- otherwise H-covered Si(001)-2×1, band of the umbrella of GeH3 bonded to Ge (mixed with the umbrella of GeH3 bonded to Si; one mode per cell) at the reacting site after the step Ge2H6(g) → GeH3* + GeH3* (at the two atoms of one dimer (bare Si and bare Ge)), 2.4 nm² cell: DFT-PBEsol (remark: the product may have lower forms) vibrational frequency in the harmonic approximation 724 cm-1